Simulation summary

non-crystalline InGaZnO4 formed by cooling at 3 kelvin per picosecond, In atom (bonded to 5 O at 2.03 to 2.27 Å), defect-free, melt-quenched sample 5 by LAK on r²SCAN geometries (remark: such values missed their lab check, which had only other elements; a learned potential made the glass) => ¹¹⁵In NMR quadrupolar coupling parameter C_Q 153 MHz